First-principles data

Formula, Space group, System, Theory, Mean Ta–neighbor distance (10 nearest neighbors) [Å], Mean V–neighbor distance (10 nearest neighbors) [Å]
TaVCo2Ni2Si6, "Pm, monoclinic", "(1,1) superlattice", DFT (r2SCAN), 2.605, 2.567